formula, case, method, remark, harmonic vibrational wavenumber [1/cm], harmonic frequency with ³⁰Si replacing ²⁸Si at both Si sites of the defect [1/cm]
alpha-quartz GeO2, "complex formed by a silicon substitutional on germanium and a silicon substitutional on germanium, charge 0, C1 symmetry, local vibrational mode: the 3rd highest of 16", r²SCAN, "its lab check passed, but had no case like this; may lie within the host's longitudinal optical band", 1032, 1024